Simulation summary

Within DFT (r2SCAN), IrPuH3 in P-1 is found to have a volume of 10.8 Å³/atom.